Calculated properties

The (110) surface of Ti5NbCo4 [P4/mmm] (4.2 Å film) was studied in optB88-vdW, where its work function equals 3.7 eV.
The (100) surface of nickel zinc oxide Ni4ZnO5 [C2/m, No. 12] (12.8 Å film) was studied in PBEsol (remark: not the ground state; doubtful), where its net moment equals 0.1 μB per atom.
A neutral Fe-on-Sn antisite in TaMnFeSn [F-43m] (32-atom cell, from the pure elements) was studied in MACE-MPA-0+D3(BJ) (machine-learned potential) (remark: doubtful: the cells may differ in a second way, such as a distortion that only some of them made, so their differences needn't come from the stated change), where its defect formation energy equals 0.9 eV.
Within LDA, a 2D slab of AgGaP2S6 [C2, No. 5] (1 layer) is found to have a theoretical band gap of 1.2 eV.
Within SOGGA11-X, chalcopyrite-type CuPN2 is found to have a theoretical widest gap near the Fermi level of 5.575 eV and a theoretical gap between filled and empty levels of 5.575 eV.
Within r2SCAN, In2GaTe2Se [Imm2, No. 44] is found to have a volume of 27 Å³ per atom.
Sc2S2Se [Immm] was studied in MACE-MPA-0 (machine-learned potential), where its bulk modulus equals 48 GPa.
A mercury-on-indium substitution (HgIn) in a sheet of InSbSe3 (1 in 4) was studied in HSE06, where its theoretical widest gap near the Fermi level equals 0.784 eV and its theoretical gap between filled and empty levels equals 0.000 eV.
Within HSE06, the neutral niobium vacancy (Vac_Nb) (site 1 of 2) in niobium vanadium nitride Nb3V2N5 [P-6m2, No. 187] (40-atom cell) is found to have a density of states within about 0.4 eV of the Fermi level of 0.141 states/eV per atom.
Within v2-sregTM, TiTa2WN4 [P3m1] is found to have a density of states within about 0.2 eV of the Fermi level of 0.253 states/eV per atom.
Sb6Se6Te2S [Cm, No. 8] was studied in MACE-MPA-0+D3(BJ) (machine-learned potential), where its energy of formation equals -0.3 eV per atom.
Within r2SCAN, the neutral antimony vacancy (VSb) (site 2 of 2) in Ca8Sb5Te [I-4, No. 82] (28-atom cell, from the pure elements) is found to have a defect formation energy of 1.8 eV.
Within BEEF-vdW, a neutral Ni vacancy (site 1 of 4) in La3YNi8 [Cm] (36-atom cell) is found to have a density of states within about 0.4 eV of the Fermi level of 0.715 states/eV per atom.
Within PBEsol, LuCuAl [P-62m] is found to have an energy of formation of -0.5 eV per atom.
An yttrium-on-ruthenium substitution (YRu) in K2NiF4-type distrontium ruthenate (1 in 5) was studied in PBEsol, where its substitution energy equals -5.3 eV.
Within r2SCAN, a neutral tin-on-silicon antisite defect (SnSi) (site 5 of 5) in SnSi5C2Ge4 [P1, No. 1] (24-atom cell) is found to have a density of states within about 0.4 eV of the Fermi level of 0.171 states/eV per atom.
Within r2SCAN, the (101) surface of Pt-Pd-Zn compound Pt4PdZn5 [P4/mmm, No. 123] (11.2 Å film) is found to have a density of states within about 0.2 eV of the Fermi level of 0.275 states/eV per atom.
Within PBEsol, the Ba-Pt-Cu compound Ba2Pt5Cu5 [Pmmm, No. 47] is found to have a density of states within about 0.4 eV of the Fermi level of 0.410 states/eV per atom.
The (100) surface of hafnium manganese phosphide HfMn2P2 [I4/mmm, No. 139] (7.6 Å film) was studied in r2SCAN+rVV10 (remark: doubtful: the run may have ended in a false, metastable or unconverged electronic or spin state), where its work function equals 4.4 eV.
The (10-11) surface of palladium nickel silicide PdNi2Si4 [R-3m, No. 166] (12.6 Å film) was studied in r2SCAN, where its mean distance to the nearest neighbour equals 2.301 Å, its distance between the film's outermost nuclei equals 10.99 Å and its shortest distance between two atoms equals 2.231 Å.
A neutral cobalt-on-rhenium antisite defect (CoRe) in barium cobalt rhenium oxide Ba2CoReO6 [Fm-3m, No. 225] (40-atom cell) was studied in r2SCAN (remark: not the ground state), where its mean outward shift of the defect site's first shell of neighbours equals 0.221 Å and its largest shift of a host atom equals 0.221 Å.
Within TM, a neutral Fe vacancy in Ti4FeZn [P4/mmm] (24-atom cell, from the pure elements) (remark: doubtful: it includes the strain energy of another functional's geometry) is found to have a defect formation energy of 1.8 eV.
the scandium bismuth selenide ScBiSe3 [R3m, No. 160] was studied in MACE-MPA-0+D3(BJ) (machine-learned potential), where its elastic constant C44 equals 17.33 GPa and its Poisson's ratio (Hill average) equals 0.283.
Li2CaAg2P2 [R-3m] was studied in PBEsol, where its bulk modulus equals 62 GPa.